K2UO2Se2 (No. 12) by DFT (r2SCAN) => electric field gradient Vzz at O 0.86 ×10²¹ V/m², O quadrupolar asymmetry parameter ηQ 0.58, magnitude of the O quadrupole coupling constant 0.530 MHz, highest NQR transition frequency for O 0.150 MHz, electric field gradient Vzz at Se -11.5 ×10²¹ V/m², Se quadrupolar asymmetry parameter ηQ 0.10